gallium nitride, N-site F, charge q = 0, off-site relaxation of F, quasi-interstitial beside the vacant site
functional: HSE06 hybrid DFT
remark: rough, as an atom is too loosely held to be harmonic
stretching force constant between F and Ga (the nearest Ga among the neighbors of F and of its starting site): 6.2 eV/Å²
stretching force constant between F and Ga (the 2nd nearest Ga among the neighbors of F and of its starting site): 3.6 eV/Å²
stretching force constant between F and Ga (the 3rd nearest Ga among the neighbors of F and of its starting site): 1.4 eV/Å²
stretching force constant between F and N (the nearest N among the neighbors of F and of its starting site): 4.2 eV/Å²
stretching force constant between F and N (the 2nd nearest N among the neighbors of F and of its starting site): 3.8 eV/Å²
stretching force constant between F and Ga (the 4th nearest Ga among the neighbors of F and of its starting site): 1.1 eV/Å²